Calculated properties

Calculations on scandium trialuminide [Pm3̄m] (AuCu₃-type structure, shear strain on (001) in [100], with all other stresses allowed to relax) with r2SCAN meta-GGA yield an initial shear modulus of 87 GPa.

Calculations on trimolybdenum silicide [Pm3̄n] (Cr₃Si structure, sheared on the (011) plane in the [100] direction, all other stresses zero) with r2SCAN meta-GGA yield an initial shear modulus of 119 GPa.